Simulation summary

Ag2SiS3 (P21/c), element: Ag | r²SCAN, harmonic | root-mean-square displacement of Ag along one axis at 298 K by r2SCAN: 0.192 Å